formula; case; functional; remark; result
Mo(110) (clean surface); (dimethylamino)dimethyl(octyl)silane adsorbed, 1.54 nm² cell; r²SCAN+rVV10; crowded by its periodic images; "shortest distance from the molecule's N to the surface's Mo 2.42 Å; elongation of the molecule's most stretched Si-N bond on adsorption 5 %; net Bader charge of the adsorbed molecule -0.24 e"
Mo native oxide, modeled as a-MoO3 with 4.1 OH/nm²; pyridine adsorbed, 1.46 nm² cell; r²SCAN+rVV10; one patch of a glass that a learned potential made; "shortest distance from the molecule's N to the surface's Mo 2.28 Å; net Bader charge of the adsorbed molecule 0.19 e"